DFT results

PBEsol predicts that TaZrSi in #189 has a heat of formation of -0.70 eV/atom.
mBEEF gives ZnSrBaP2 in #36 (remark: doubtful: it includes the strain energy of another functional's geometry) a heat of formation of -1.06 eV/atom.
PBEsol predicts that Ti3Pt3Ge2Si in P3m1 has a heat of formation of -0.93 eV/atom.
r²SCAN+D3(BJ)-ATM+SOC gives Ge4S5Se3 in Pm a heat of formation of -0.27 eV/atom.
RPA@r²SCAN gives TaCoSi in F-43m a heat of formation of -0.54 eV/atom.
MACE-MPA-0 (machine-learned potential) gives BeMg2S3 in #9 a heat of formation of -1.25 eV/atom.
LDA predicts that Ir9NbTi2 in #164 has a heat of formation of -0.71 eV/atom.
r2SCAN predicts that BaKSF in #129 has a heat of formation of -2.54 eV/atom.
PBEsol predicts that Ba2SrAl2MoO9 in P-3m1 has a heat of formation of -2.85 eV/atom.
r2SCAN gives Nb3HfC2N2 in #47 a heat of formation of -1.06 eV/atom.
PBEsol predicts that AuSnAs in R3m has a heat of formation of 0.09 eV/atom.
HSE06 gives AlMg4 in #87 a heat of formation of 0.02 eV/atom.
SevenNet-l3i5 (machine-learned potential) gives Zn2CuGe in #194 a heat of formation of 0.05 eV/atom.
PET-MAD-S 1.6 (machine-learned potential) gives V2NbC in #63 a heat of formation of -0.42 eV/atom.
PET-OMAD-S (machine-learned potential) gives Au4Ti in #139 a heat of formation of -0.10 eV/atom.
r2SCAN predicts that SnSi2 in #141 has a heat of formation of 0.15 eV/atom.